Relaxed structures from a DFT study of B on Si's site next to Mg on Si's site in SiC (P63mc)

They can include metastable forms and reference structures, such as a clean host or a free molecule. Learned potentials proposed many of the starting structures, and made any amorphous part.

A periodic cell (BC80MgSi78, charge -3), relaxed in HSE06:
160
Lattice="-6.1558 10.6622 0 7.6948 -2.6655 -10.0772 -12.3116 -5.3311 0" pbc="T T T"
Si -6.155 -5.332 -10.056
Si -0.001 -5.333 -10.066
Si -6.147 -0.003 -10.065
Si -3.081 -0.001 -10.068
Si -7.692 2.674 -10.065
C -6.155 -5.331 -8.177
C -3.07 -5.325 -8.204
C -7.704 -2.663 -8.206
C -4.608 -2.663 -8.204
C -1.536 -2.664 -8.185
C 1.542 -2.664 -8.185
C 4.617 -2.675 -8.206
C -9.236 -0.001 -8.19
C -6.159 -0.006 -8.174
C -3.076 -0.003 -8.176
C -0.002 0 -8.19
C 3.07 0.005 -8.206
C -10.774 2.656 -8.206
C -7.701 2.666 -8.173
C -4.614 2.666 -8.205
C -1.542 2.666 -8.196
C 1.536 2.665 -8.192
C -6.155 5.336 -8.175
C -3.078 5.326 -8.197
C -0.001 5.329 -8.191
Si -1.54 -0.888 -7.55
Si 1.541 -0.884 -7.551
Si -6.152 1.778 -7.559
Si -3.081 1.78 -7.563
Si -0.005 1.779 -7.563
Si 3.082 1.774 -7.559
Si -4.614 4.437 -7.562
Si -1.542 4.441 -7.564
Si 1.537 4.442 -7.558
Si -3.073 7.102 -7.556
Si 0 7.113 -7.56
Si -4.597 -6.229 -7.535
Si -3.084 -3.558 -7.55
Si 0.002 -3.553 -7.549
Si -6.154 -3.533 -7.535
Si -7.699 -0.895 -7.545
Si -4.616 -0.898 -7.536
Si 4.602 -0.899 -7.538
Si -9.24 1.776 -7.545
Si -7.701 4.45 -7.536
C -7.851 -6.31 -5.729
C -9.234 -3.556 -5.667
C -3.08 -3.555 -5.662
C -6.154 -3.366 -5.732
C -10.776 -0.891 -5.662
C -7.716 -0.872 -5.654
C -1.547 -0.888 -5.657
C 1.505 -0.882 -5.658
C -12.312 1.778 -5.667
C -9.228 1.75 -5.654
C -6.155 1.775 -5.659
C -3.073 1.785 -5.661
C -0.003 1.777 -5.664
C -10.608 4.35 -5.732
C -4.612 4.432 -5.661
C -1.535 4.442 -5.663
C -6.155 7.111 -5.657
C -3.09 7.074 -5.659
C -4.599 -0.873 -5.641
C -7.671 4.453 -5.641
Si -7.671 -2.661 -5.05
Si 3.085 -0.021 -5.051
Si -10.756 2.684 -5.051
Si -1.554 8.012 -5.053
Mg -6.138 -5.321 -4.997
Si -10.765 -2.671 -5.043
Si -4.637 -2.682 -5.007
Si -1.552 -2.673 -5.037
Si -12.31 0.01 -5.043
Si -9.233 0 -5.035
Si -6.157 -0.01 -5.038
Si -3.08 0.006 -5.033
Si -0.013 -0.002 -5.038
Si -7.701 2.67 -5.039
Si -4.62 2.661 -5.04
Si -1.537 2.669 -5.042
Si -9.257 5.322 -5.007
Si -6.149 5.33 -5.035
Si -3.081 5.32 -5.04
Si -4.614 7.999 -5.043
C -10.77 -2.666 -3.15
C -12.311 0.002 -3.15
C -1.539 2.663 -3.151
C -7.695 7.996 -3.151
C -9.207 -5.327 -3.148
C -4.618 -2.777 -3.106
C -7.693 -2.667 -3.149
C -9.237 -0.002 -3.145
C -6.154 -0.014 -3.145
C -3.08 -0.014 -3.144
C 0.005 0.001 -3.147
C -13.835 2.686 -3.148
C -10.774 2.667 -3.15
C -7.706 2.674 -3.146
C -4.618 2.664 -3.148
C -6.169 5.336 -3.147
C -3.077 5.333 -3.148
C -9.33 5.385 -3.106
C -4.611 8.001 -3.15
C -12.194 5.398 -2.902
Si -7.616 -4.454 -2.502
Si -10.749 -4.448 -2.522
Si -12.309 -1.777 -2.52
Si -9.218 -1.783 -2.522
Si -6.132 -1.826 -2.523
Si -3.111 -1.825 -2.527
Si -13.844 0.911 -2.523
Si -10.77 0.905 -2.522
Si -7.695 0.888 -2.522
Si -4.62 0.878 -2.522
Si -1.541 0.88 -2.516
Si -15.371 3.565 -2.521
Si -12.282 3.627 -2.503
Si -9.265 3.599 -2.524
Si -6.167 3.558 -2.525
Si -3.077 3.555 -2.518
B -10.788 6.21 -2.482
Si -7.751 6.213 -2.527
Si -4.626 6.224 -2.523
Si -6.159 8.88 -2.525
C -10.752 6.231 -0.701
C -10.774 -4.443 -0.625
C -12.312 -1.778 -0.626
C -9.231 -1.773 -0.625
C -6.157 -1.781 -0.618
C -13.852 0.887 -0.625
C -10.768 0.888 -0.626
C -7.693 0.889 -0.623
C -4.618 0.886 -0.627
C -1.54 0.89 -0.625
C -12.309 3.527 -0.592
C -15.385 3.557 -0.616
C -9.239 3.554 -0.62
C -6.16 3.556 -0.63
C -3.078 3.552 -0.626
C -13.872 6.235 -0.592
C -7.693 6.221 -0.626
C -4.619 6.221 -0.63
C -9.231 8.883 -0.629
C -6.155 8.882 -0.631
Si -12.288 5.344 -0.061
Si -10.768 -2.663 -0.001
Si -12.307 0.002 -0.001
Si -9.234 0 0
Si -6.155 -0.009 -0.001
Si -3.077 -0.01 -0.006
Si 0 -0.003 -0.003
Si -16.925 2.668 -0.001
Si -7.704 2.67 -0.005
Si -4.622 2.666 -0.004
Si -9.258 5.349 -0.029
Si -6.162 5.335 -0.006
Si -3.08 5.332 -0.003
Si -10.768 7.966 -0.028
Si -7.698 7.994 -0.007

A periodic cell (BC80MgSi78, charge -2, net moment 1 μB), relaxed in HSE06:
160
Lattice="-6.1558 10.6622 0 7.6948 -2.6655 -10.0772 -12.3116 -5.3311 0" pbc="T T T"
Si 0 0.003 -10.076
Si -1.564 2.648 -10.061
B -4.64 2.657 -10.059
C -4.62 2.666 -8.305
C -6.158 -5.329 -8.188
C -3.082 -5.331 -8.188
C -7.695 -2.664 -8.189
C -4.617 -2.664 -8.191
C -1.538 -2.666 -8.19
C 1.542 -2.67 -8.192
C 4.617 -2.671 -8.192
C -9.228 -0.001 -8.186
C -6.154 0 -8.187
C -3.077 0.002 -8.189
C 0.004 0.001 -8.186
C 3.077 -0.002 -8.193
C -10.77 2.664 -8.189
C -7.694 2.666 -8.191
C -1.537 2.666 -8.18
C 1.537 2.666 -8.189
C -6.155 5.329 -8.193
C 0.003 5.331 -8.186
C -3.075 5.316 -8.02
Si -4.617 -6.222 -7.56
Si -6.155 -3.552 -7.558
Si -3.077 -3.554 -7.56
Si 0.009 -3.565 -7.568
Si -7.69 -0.885 -7.557
Si -4.615 -0.885 -7.56
Si -1.54 -0.886 -7.564
Si 1.54 -0.9 -7.561
Si 4.613 -0.9 -7.566
Si -9.227 1.779 -7.561
Si -6.127 1.797 -7.596
Si -3.107 1.798 -7.595
Si -0.006 1.778 -7.556
Si 3.075 1.774 -7.563
Si -7.686 4.444 -7.567
Si -4.604 4.421 -7.579
Si 1.536 4.447 -7.56
Si -3.077 7.08 -7.55
Si -0.003 7.105 -7.561
Si -1.552 4.451 -7.54
C -7.699 -6.221 -5.671
C -9.237 -3.557 -5.669
C -6.156 -3.553 -5.665
C -3.08 -3.554 -5.663
C -10.768 -0.889 -5.661
C -7.694 -0.892 -5.663
C -4.616 -0.893 -5.662
C -1.538 -0.889 -5.668
C 1.539 -0.888 -5.661
C -12.311 1.776 -5.658
C -9.234 1.777 -5.661
C -6.152 1.78 -5.684
C -3.085 1.786 -5.682
C 0 1.773 -5.66
C -10.776 4.441 -5.667
C -7.7 4.443 -5.667
C -4.636 4.425 -5.655
C -6.15 7.104 -5.668
C -1.517 4.432 -5.637
C -3.075 7.124 -5.642
Si -6.164 -5.334 -5.051
Si -3.079 0.01 -5.05
Si -3.081 5.326 -5.062
Si -9.232 -5.333 -5.034
Si -7.699 -2.672 -5.036
Si -4.618 -2.669 -5.019
Si -1.532 -2.67 -5.046
Si -12.308 -0.003 -5.03
Si -9.23 -0.001 -5.035
Si -6.153 0.008 -5.049
Si 0 -0.003 -5.037
Si -13.851 2.668 -5.029
Si -10.775 2.667 -5.033
Si -7.689 2.665 -5.049
Si -4.622 2.666 -5.039
Si -1.542 2.664 -5.039
Si 1.537 2.664 -5.039
Si -9.236 5.331 -5.041
Si -6.156 5.325 -5.041
Si -4.613 7.996 -5.034
C -10.777 -2.667 -3.151
C -7.706 -2.681 -3.161
C -6.155 0.01 -3.171
C -3.078 0.008 -3.17
C -7.694 2.667 -3.156
C -12.329 5.322 -3.184
C -9.239 5.33 -3.154
C -3.078 5.332 -3.155
C -7.686 7.991 -3.169
C -9.23 -5.332 -3.144
C -4.622 -2.671 -3.12
C -12.307 0.004 -3.142
C -9.233 -0.001 -3.145
C 0 -0.002 -3.147
C -13.843 2.671 -3.14
C -10.776 2.672 -3.142
C -4.617 2.663 -3.147
C -1.541 2.662 -3.148
C -6.161 5.333 -3.147
C -4.616 7.997 -3.146
Si -7.676 -4.454 -2.483
Si -10.769 -4.445 -2.515
Si -12.314 -1.776 -2.518
Si -9.232 -1.785 -2.51
Si -6.187 -1.765 -2.505
Si -3.055 -1.768 -2.507
Si -13.851 0.894 -2.518
Si -10.771 0.895 -2.511
Si -7.689 0.889 -2.516
Si -4.616 0.882 -2.522
Si -1.542 0.887 -2.513
Si -15.386 3.554 -2.512
Si -12.313 3.577 -2.484
Si -9.232 3.555 -2.516
Si -6.156 3.554 -2.52
Si -3.08 3.555 -2.522
Si -10.809 6.183 -2.517
Si -7.705 6.224 -2.52
Si -4.618 6.219 -2.521
Si -6.155 8.88 -2.511
C -6.322 -1.693 -0.697
C -10.915 5.874 -0.66
C -9.077 8.962 -0.693
C -10.754 -4.443 -0.622
C -12.318 -1.765 -0.623
C -9.263 -1.79 -0.62
C -13.848 0.904 -0.623
C -10.777 0.906 -0.62
C -7.704 0.915 -0.622
C -4.615 0.885 -0.629
C -1.521 0.916 -0.619
C -9.223 3.544 -0.622
C -15.377 3.555 -0.62
C -12.313 3.643 -0.59
C -6.155 3.558 -0.624
C -3.079 3.56 -0.624
C -13.753 6.163 -0.588
C -7.718 6.224 -0.625
C -4.621 6.221 -0.623
C -6.117 8.88 -0.619
Si -13.848 -2.655 -0.002
Si -10.782 -2.665 -0.003
Si -7.684 -2.686 -0.019
Si -15.389 0.008 -0.003
Si -12.311 0.011 -0.004
Si -9.233 -0.002 -0.006
Si -6.172 -0.016 -0.018
Si -3.059 -0.015 -0.017
Si -16.908 2.671 0
Si -13.827 2.7 0
Si -10.793 2.701 -0.002
Si -4.617 2.658 -0.007
Si -18.455 5.33 -0.005
Si -15.338 5.339 -0.005
Si -6.169 5.336 -0.004
Mg -10.792 7.978 -0.026
Si -7.688 8.021 -0.012

A periodic cell (BC80MgSi78, charge -1, net moment 2 μB), relaxed in HSE06:
160
Lattice="-6.1558 10.6622 0 7.6948 -2.6655 -10.0772 -12.3116 -5.3311 0" pbc="T T T"
Si -4.621 -2.667 -10.076
Si 1.548 -2.661 -10.073
Si -3.14 0.023 -10.059
Si 0.032 -0.017 -10.063
Si -7.657 2.666 -10.076
B -4.642 2.652 -10.051
Si -3.117 5.328 -10.063
C -4.622 2.662 -8.304
C -6.156 -5.333 -8.189
C -3.078 -5.329 -8.19
C -7.692 -2.665 -8.188
C -4.618 -2.667 -8.187
C -1.538 -2.663 -8.188
C 1.542 -2.663 -8.186
C 4.616 -2.671 -8.192
C -9.235 -0.001 -8.188
C -6.157 0 -8.189
C -3.084 0.001 -8.181
C 0.003 0.001 -8.183
C 3.078 0.001 -8.191
C -10.771 2.667 -8.188
C -7.695 2.666 -8.187
C 1.536 2.665 -8.19
C -6.156 5.332 -8.189
C -3.08 5.33 -8.183
C -0.002 5.326 -8.19
C -1.556 2.655 -8.032
Si -4.614 -6.22 -7.559
Si -6.158 -3.554 -7.559
Si -3.078 -3.555 -7.558
Si 0.003 -3.557 -7.562
Si -7.693 -0.885 -7.56
Si -4.621 -0.886 -7.557
Si -1.543 -0.881 -7.561
Si 1.54 -0.886 -7.552
Si 4.614 -0.893 -7.563
Si -9.23 1.776 -7.562
Si -6.129 1.792 -7.594
Si -3.102 1.796 -7.567
Si 3.074 1.781 -7.56
Si -7.693 4.442 -7.562
Si -4.617 4.407 -7.594
Si 1.535 4.44 -7.56
Si -3.078 7.102 -7.554
Si 0 7.1 -7.563
Si -0.018 1.787 -7.546
Si -1.543 4.425 -7.547
C -7.7 -6.224 -5.671
C -9.231 -3.554 -5.662
C -6.158 -3.556 -5.666
C -3.079 -3.555 -5.661
C -10.774 -0.889 -5.661
C -7.696 -0.89 -5.661
C -4.62 -0.894 -5.663
C -1.539 -0.882 -5.666
C 1.541 -0.889 -5.658
C -12.314 1.777 -5.666
C -9.236 1.777 -5.664
C -6.151 1.779 -5.683
C -3.103 1.769 -5.652
C -10.773 4.444 -5.665
C -7.7 4.446 -5.662
C -4.614 4.431 -5.682
C -6.155 7.108 -5.667
C -3.079 7.109 -5.659
C 0.013 1.77 -5.644
C -1.539 4.457 -5.646
Si -6.164 -5.337 -5.052
Si -7.687 2.662 -5.059
Si -1.546 2.662 -5.058
Si -6.147 5.325 -5.054
Si -9.231 -5.33 -5.033
Si -10.771 -2.667 -5.034
Si -7.694 -2.668 -5.034
Si -4.62 -2.667 -5.04
Si -1.537 -2.659 -5.046
Si -9.235 0 -5.04
Si -6.155 0.005 -5.049
Si -3.084 0.001 -5.038
Si 0.003 0.001 -5.033
Si -13.85 2.665 -5.034
Si -10.78 2.666 -5.045
Si -4.62 2.663 -5.039
Si -9.239 5.333 -5.029
Si -3.08 5.328 -5.041
Si -0.002 5.332 -5.035
Si -4.617 7.996 -5.037
C -4.622 -2.667 -3.153
C -6.154 0.002 -3.156
C -10.79 2.666 -3.158
C -7.683 2.661 -3.172
C -1.539 2.663 -3.155
C -12.331 5.321 -3.184
C -6.147 5.325 -3.172
C -7.695 8.005 -3.168
C -9.229 -5.33 -3.144
C -10.768 -2.663 -3.145
C -7.693 -2.671 -3.142
C -12.309 0.001 -3.147
C -9.233 0.002 -3.147
C -3.078 -0.007 -3.146
C 0.003 0 -3.145
C -13.848 2.67 -3.143
C -4.617 2.667 -3.147
C -9.244 5.337 -3.115
C -3.077 5.332 -3.149
C -4.618 7.996 -3.147
Si -9.232 3.529 -2.558
Si -7.68 -4.454 -2.487
Si -10.767 -4.442 -2.515
Si -12.312 -1.779 -2.522
Si -9.23 -1.778 -2.514
Si -6.158 -1.774 -2.518
Si -3.08 -1.788 -2.521
Si -13.848 0.893 -2.517
Si -10.775 0.892 -2.518
Si -7.69 0.889 -2.525
Si -4.614 0.889 -2.521
Si -1.538 0.887 -2.521
Si -15.39 3.555 -2.513
Si -12.317 3.579 -2.484
Si -6.153 3.558 -2.526
Si -3.074 3.555 -2.522
Si -10.833 6.216 -2.519
Si -7.666 6.235 -2.516
Si -4.616 6.218 -2.516
Si -6.157 8.886 -2.514
C -9.236 3.309 -0.707
C -11.153 6.272 -0.661
C -7.555 6.296 -0.698
C -10.751 -4.435 -0.622
C -12.31 -1.78 -0.625
C -9.225 -1.781 -0.621
C -6.169 -1.754 -0.624
C -13.834 0.907 -0.623
C -10.781 0.889 -0.623
C -7.683 0.877 -0.627
C -4.609 0.89 -0.624
C -1.536 0.883 -0.624
C -15.389 3.556 -0.621
C -6.149 3.557 -0.629
C -3.069 3.56 -0.625
C -12.319 3.674 -0.585
C -13.776 6.175 -0.592
C -4.587 6.218 -0.622
C -9.246 8.858 -0.626
C -6.144 8.909 -0.621
Si -12.295 -5.323 -0.001
Si -10.765 -2.663 -0.002
Si -7.68 -2.697 -0.001
Si -15.371 0.011 -0.001
Si -9.231 0.002 0.001
Si -3.077 -0.016 -0.004
Si -16.924 2.667 -0.003
Si -13.829 2.705 -0.002
Si -4.609 2.671 -0.003
Si -1.538 2.661 -0.002
Si -6.15 5.349 -0.011
Mg -9.293 5.366 -0.03
Si -7.679 7.988 -0.011

A periodic cell (BC80MgSi78, charge +1, net moment 2 μB), relaxed in HSE06:
160
Lattice="-6.1558 10.6622 0 7.6948 -2.6655 -10.0772 -12.3116 -5.3311 0" pbc="T T T"
Si -0.038 -5.356 -10.052
Si -3.094 -5.326 -10.075
Si -1.534 -2.659 -10.075
Si 4.618 -2.654 -10.068
Si 1.555 -2.65 -10.058
Si -9.226 0.005 -10.072
Si -3.01 0.021 -10.073
Si 0.062 -0.034 -10.068
Si -1.572 2.516 -10.058
Si -7.686 2.693 -10.065
Si 0.002 5.314 -10.061
Si -6.161 0.077 -10.049
B -4.779 2.787 -9.938
C -4.654 2.689 -8.278
C -6.157 -5.322 -8.19
C -3.086 -5.324 -8.187
C -4.614 -2.656 -8.192
C -1.541 -2.659 -8.185
C 1.544 -2.661 -8.177
C 4.618 -2.663 -8.186
C -7.69 -2.648 -8.195
C -9.227 0.007 -8.189
C -6.13 0.031 -8.191
C -3.072 0.009 -8.191
C 0.014 -0.005 -8.183
C 3.082 0.009 -8.194
C -10.778 2.666 -8.19
C -7.708 2.675 -8.182
C -1.55 2.65 -8.189
C 1.533 2.669 -8.191
C -6.173 5.343 -8.174
C 0.005 5.327 -8.181
C -3.081 5.327 -8.02
Si -4.622 -6.218 -7.564
Si -6.153 -3.542 -7.566
Si -3.081 -3.549 -7.553
Si -0.002 -3.545 -7.55
Si -7.69 -0.876 -7.562
Si -4.603 -0.888 -7.554
Si -1.532 -0.883 -7.554
Si 4.613 -0.883 -7.567
Si -9.238 1.783 -7.556
Si -6.155 1.811 -7.565
Si -3.117 1.794 -7.584
Si 0.002 1.77 -7.553
Si 3.08 1.785 -7.563
Si -4.655 4.428 -7.555
Si -1.519 4.426 -7.551
Si 1.546 4.443 -7.554
Si -0.002 7.11 -7.556
Si 1.549 -0.883 -7.545
Si -7.71 4.449 -7.549
Si -3.073 7.126 -7.543
C -7.71 -6.22 -5.683
C -3.082 -3.559 -5.652
C -9.236 -3.55 -5.668
C -6.16 -3.548 -5.674
C -10.768 -0.887 -5.662
C -7.688 -0.884 -5.667
C -4.615 -0.904 -5.651
C -1.54 -0.887 -5.661
C 1.541 -0.883 -5.654
C -12.312 1.778 -5.662
C -9.231 1.777 -5.665
C -6.149 1.781 -5.672
C -3.093 1.781 -5.68
C -0.003 1.776 -5.663
C -10.78 4.441 -5.674
C -7.699 4.442 -5.658
C -4.624 4.441 -5.651
C -1.533 4.437 -5.652
C -6.155 7.113 -5.656
C -3.074 7.119 -5.641
Si -6.178 -5.331 -5.093
Si -9.234 -5.324 -5.036
Si -7.699 -2.666 -5.045
Si -4.623 -2.689 -5.02
Si -1.541 -2.665 -5.039
Si -12.307 0.002 -5.038
Si -9.23 0.002 -5.04
Si -6.15 0.004 -5.048
Si -3.08 0.002 -5.046
Si -0.002 0 -5.035
Si -13.843 2.677 -5.036
Si -10.77 2.665 -5.049
Si -7.689 2.661 -5.045
Si -4.618 2.664 -5.035
Si -1.545 2.658 -5.043
Si 1.536 2.667 -5.04
Si -9.241 5.32 -5.043
Si -6.164 5.336 -5.034
Si -3.077 5.335 -5.041
Si -4.617 8.004 -5.03
C -10.779 -2.665 -3.152
C -7.707 -2.676 -3.152
C -6.145 -0.003 -3.162
C -3.084 -0.006 -3.156
C -7.675 2.65 -3.159
C -10.763 2.664 -3.16
C -1.543 2.663 -3.154
C -12.364 5.32 -3.239
C -9.235 -5.322 -3.14
C -4.631 -2.727 -3.067
C -12.311 0.004 -3.15
C -9.23 -0.001 -3.149
C -0.005 -0.002 -3.146
C -13.835 2.683 -3.132
C -4.61 2.667 -3.147
C -9.243 5.3 -3.15
C -6.164 5.333 -3.142
C -3.074 5.341 -3.145
C -7.698 7.986 -3.15
C -4.614 8.002 -3.142
Si -12.282 3.595 -2.561
Si -10.84 6.074 -2.553
Si -7.69 -4.452 -2.492
Si -10.778 -4.44 -2.517
Si -12.316 -1.774 -2.524
Si -9.241 -1.779 -2.522
Si -6.181 -1.774 -2.535
Si -3.076 -1.783 -2.518
Si -13.842 0.907 -2.526
Si -10.771 0.891 -2.525
Si -7.684 0.878 -2.521
Si -4.613 0.889 -2.521
Si -1.543 0.886 -2.518
Si -9.207 3.519 -2.526
Si -15.386 3.567 -2.521
Si -6.148 3.552 -2.521
Si -3.072 3.563 -2.522
Si -7.717 6.211 -2.521
Si -4.621 6.225 -2.52
Si -6.159 8.884 -2.516
C -6.328 -1.687 -0.676
C -12.023 3.894 -0.685
C -11.081 5.487 -0.684
C -9.123 8.946 -0.656
C -10.773 -4.436 -0.622
C -12.315 -1.756 -0.628
C -9.254 -1.774 -0.626
C -10.775 0.913 -0.629
C -7.679 0.875 -0.624
C -4.608 0.9 -0.625
C -1.535 0.905 -0.623
C -13.811 0.969 -0.626
C -9.14 3.463 -0.632
C -15.37 3.584 -0.623
C -6.132 3.556 -0.627
C -3.058 3.587 -0.627
C -13.79 6.186 -0.569
C -7.776 6.201 -0.624
C -4.632 6.232 -0.624
C -6.148 8.88 -0.622
Mg -10.857 7.69 -0.109
Si -13.846 -2.649 0
Si -15.386 0.037 0
Si -12.301 0.02 0.001
Si -0.002 0.002 0
Si -4.596 2.685 -0.002
Si -6.178 5.327 0

A periodic cell (BC80MgSi78, net moment 3 μB), relaxed in HSE06:
160
Lattice="-6.1558 10.6622 0 7.6948 -2.6655 -10.0772 -12.3116 -5.3311 0" pbc="T T T"
Si -0.019 -5.395 -10.069
Si 1.532 -2.633 -10.067
Si 4.626 -2.638 -10.069
Si -9.22 -0.004 -10.075
Si -6.138 0.028 -10.076
Si 0.005 -0.001 -10.074
B -4.647 2.644 -10.055
Si -1.56 2.619 -10.066
Si 0.023 5.318 -10.066
C -4.623 2.657 -8.309
C -6.157 -5.329 -8.188
C -3.082 -5.334 -8.189
C -7.696 -2.666 -8.189
C -4.617 -2.668 -8.19
C -1.539 -2.67 -8.189
C 1.539 -2.662 -8.184
C 4.619 -2.662 -8.185
C -9.232 -0.004 -8.187
C -6.156 -0.004 -8.188
C -3.079 -0.003 -8.19
C 0.002 -0.003 -8.187
C 3.076 0 -8.191
C -10.772 2.662 -8.19
C -7.697 2.661 -8.19
C -1.539 2.658 -8.186
C 1.535 2.663 -8.189
C -6.163 5.325 -8.187
C 0.006 5.328 -8.183
C -3.078 5.33 -7.99
Si -4.618 -6.223 -7.559
Si -6.155 -3.552 -7.559
Si -3.081 -3.557 -7.559
Si -0.001 -3.561 -7.561
Si -7.691 -0.888 -7.558
Si -4.617 -0.891 -7.561
Si -1.542 -0.888 -7.562
Si 1.538 -0.884 -7.551
Si 4.616 -0.884 -7.557
Si -9.23 1.774 -7.559
Si -6.135 1.786 -7.595
Si -3.109 1.786 -7.594
Si -0.001 1.771 -7.555
Si 3.077 1.777 -7.56
Si -7.701 4.434 -7.56
Si -4.645 4.393 -7.583
Si 1.546 4.439 -7.553
Si 0.003 7.108 -7.554
Si -1.515 4.424 -7.543
Si -3.077 7.131 -7.539
C -7.701 -6.222 -5.669
C -9.238 -3.558 -5.666
C -6.157 -3.557 -5.663
C -3.081 -3.558 -5.66
C -10.771 -0.892 -5.66
C -7.695 -0.893 -5.663
C -4.617 -0.898 -5.66
C -1.54 -0.891 -5.666
C 1.538 -0.888 -5.658
C -12.313 1.775 -5.66
C -9.236 1.774 -5.662
C -6.151 1.779 -5.685
C -3.086 1.78 -5.683
C -0.002 1.773 -5.662
C -10.776 4.438 -5.667
C -7.699 4.44 -5.666
C -4.624 4.431 -5.666
C -6.154 7.104 -5.666
C -1.53 4.436 -5.647
C -3.077 7.117 -5.643
Si -6.164 -5.338 -5.052
Si -6.155 0.005 -5.057
Si -3.08 0.003 -5.055
Si -9.232 -5.332 -5.031
Si -7.699 -2.674 -5.042
Si -4.62 -2.676 -5.031
Si -1.538 -2.669 -5.048
Si -12.306 -0.001 -5.033
Si -9.232 -0.003 -5.038
Si -0.002 -0.003 -5.038
Si -13.846 2.67 -5.027
Si -10.774 2.664 -5.033
Si -7.691 2.66 -5.05
Si -4.62 2.658 -5.045
Si -1.544 2.656 -5.043
Si 1.537 2.662 -5.038
Si -9.238 5.324 -5.043
Si -6.161 5.327 -5.045
Si -3.081 5.327 -5.047
Si -4.621 7.999 -5.033
C -10.776 -2.67 -3.151
C -7.705 -2.683 -3.155
C -6.155 0.009 -3.169
C -3.08 0.006 -3.165
C -7.693 2.661 -3.158
C -4.618 2.665 -3.153
C -1.542 2.663 -3.153
C -12.331 5.315 -3.184
C -9.238 5.321 -3.154
C -6.161 5.329 -3.152
C -3.081 5.33 -3.154
C -7.692 7.989 -3.16
C -9.23 -5.334 -3.142
C -4.624 -2.685 -3.106
C -12.312 -0.001 -3.147
C -9.235 -0.004 -3.147
C -0.001 -0.003 -3.147
C -13.848 2.666 -3.141
C -10.778 2.666 -3.143
C -4.619 7.995 -3.147
Si -7.678 -4.464 -2.485
Si -10.768 -4.447 -2.516
Si -12.313 -1.779 -2.522
Si -9.236 -1.785 -2.52
Si -6.184 -1.765 -2.549
Si -3.064 -1.769 -2.539
Si -13.852 0.891 -2.518
Si -10.775 0.89 -2.515
Si -7.696 0.888 -2.525
Si -4.618 0.89 -2.528
Si -1.538 0.889 -2.521
Si -9.234 3.543 -2.521
Si -15.388 3.551 -2.513
Si -12.315 3.568 -2.488
Si -6.158 3.552 -2.524
Si -3.079 3.555 -2.523
Si -10.808 6.155 -2.521
Si -7.706 6.214 -2.524
Si -4.62 6.217 -2.521
Si -6.155 8.882 -2.519
C -6.353 -1.665 -0.694
C -10.915 5.855 -0.66
C -9.073 8.98 -0.681
C -10.754 -4.448 -0.623
C -12.311 -1.773 -0.627
C -9.244 -1.79 -0.626
C -13.847 0.901 -0.624
C -10.778 0.896 -0.623
C -7.704 0.9 -0.628
C -4.615 0.894 -0.629
C -1.523 0.906 -0.624
C -15.387 3.55 -0.622
C -9.222 3.523 -0.626
C -12.315 3.639 -0.593
C -6.157 3.554 -0.627
C -3.076 3.56 -0.626
C -13.752 6.15 -0.586
C -7.725 6.213 -0.626
C -4.625 6.218 -0.625
C -6.139 8.881 -0.624
Mg -10.813 7.887 -0.067
Si -13.848 -2.653 0
Si -10.78 -2.675 0
Si -15.388 0.009 -0.002
Si -12.313 0.006 -0.003
Si -9.238 -0.003 -0.002
Si -10.796 2.689 -0.002
Si -4.615 2.675 -0.003
Si -18.455 5.33 -0.001
Si -15.347 5.326 -0.003
Si -6.166 5.329 -0.001
